## aqueous species GeCl(OH)2⁻, trigonal pyramidal, singlet
B3LYP-D4/C-PCM with 12 explicit outer waters results
Ge–Cl bond length (avg.): 2.513 Å
mean Ge–O(hydroxo) distance: 1.889 Å
number of hydrogen bonds accepted from the solute by outer-shell water molecules: 2
number of HOH···solute hydrogen bonds from the outer waters: 6